Computed values

Compound & Space group & Theory & Nearest-neighbour bond length d(H–O) [Å] & Nearest-neighbour bond length d(P–O) [Å] & Nearest-neighbour bond length d(Li–O) [Å] & Nearest-neighbour bond length d(Sc–O) [Å] \\
\hline
monoclinic Li2ScHP2O8 & P21 & r2SCAN meta-GGA & 1.04 & 1.52 & 1.94 & 2.05 \\